Calculated properties

r²SCAN+rVV10, against HSE06's band edges run on CuGaTeSe [I212121], Fe on Cu's site finished: donor depth below Ec = 0.58 eV, deepest defect level measured from the nearest band edge = 0.58 eV, defect-related photoluminescence (PL) peak energy = 0.56 eV, classical carrier capture barrier ΔEb = 0.91 eV
HSE06 with spin-orbit coupling where it matters, at 300 K run on langasite-type La3Ga5ZrO14 finished: electron density-of-states effective mass (HSE06) = 0.44 m0